Computed values

* Hg4Te3Se (P-43m): r2SCANh (remark: doubtful: it includes the strain energy of another functional's geometry) energy of mixing from HgSe and HgTe in the F-43m structure 8.079 meV/atom